Calculated properties

Q: What does RPBE ΔSCF on r²SCAN+rVV10 geometries give for a surface Cu atom (bonded to 8 Cu, and to Cl of the adsorbate; 0.1 Å above the adsorbate-free surface's top heavy atom; one of 2 alike) beside intact adsorbed BCl3 on clean (100) surface of copper (coverage 0.99 per nm²) (remark: its lab check passed, but had no case like this)?
A: The EB(Cu 2p3/2) (EF = 0, calibrated to one experimental line) is 932.51 eV and the Cu 2p3/2 chemical shift referenced to the substrate's own Cu 2p3/2 line is -0.30 eV.

Q: What does rev-vdW-DF2 give for gaseous La(C13H28N3)(C5H5)2 (C13H28N3 has SMILES CC(C)N=C([N-]C(C)C)N(C(C)C)C(C)C) (from the crystal with space group P21/c, 4 formula units per primitive cell, hypothetical packing copied from the Y analogue)?
A: The dipole moment magnitude is 3.27 D, the mean La-N bond length is 2.481 Å and the mean La-C bond length is 2.835 Å.